Simulation summary

Calculations on C7H14ClNS2Sn [P-1] with r²SCAN+rVV10 yield a principal component of the electric field gradient at the chlorine site of 13.1 ×10²¹ V/m², an EFG asymmetry (Cl) of 0.15, a Cl NQCC (absolute value) of 26.0 MHz and a highest Cl NQR frequency of 13.0 MHz.

Calculations on monoclinic CsTlCoBr4 [P21/m, monoclinic] with r²SCAN+U+rVV10 yield an energy separation to the next valence band of the same spin of 0.21 eV.